Computed values

1. F/a-HfO2 at 6.7 F atoms nm⁻², surface Hf atom (bonded to 5 F and O, and to N of the adsorbate; 1.7 Å below the adsorbate-free surface's top heavy atom) beside intact adsorbed N2H4, coverage 0.84 per nm²: r2SCAN ΔSCF on r2SCAN+rVV10 geometries (remark: its lab check passed, but had no case like this; one small patch, and a learned potential made the glass; the surface is metastable, as it has a lower form; a bond of the surface opens; less sure for a transition metal in a compound) core-level Hf 4f7/2 binding-energy shift (relative to the substrate's own line) 1.34 eV, initial-state part of the Hf 4f7/2 shift (relative to the substrate's own line) 0.76 eV, final-state (screening) part of the Hf 4f7/2 shift (relative to the substrate's own line) 0.58 eV